formula; case; functional; remark; core-level Mo 3d5/2 binding energy (from the Fermi level, calibrated to one measured line) [eV]; core-level Mo 3d5/2 binding-energy shift (relative to the substrate's own line) [eV]
pristine molybdenum (110) substrate; "surface Mo atom (bonded to 10 Mo, and to N of the adsorbate; 0.1 Å above the adsorbate-free surface's top heavy atom; one of 3 alike) beside the adsorbed product of the step Hf(NMe2)4 → Hf(NMe2)3* + NMe2*, surface concentration Γ = 0.89 nm⁻²"; RPBE ΔSCF on r2SCAN+rVV10 geometries; "its lab check passed, but had no case like this; the product may have lower forms"; 227.73; -0.17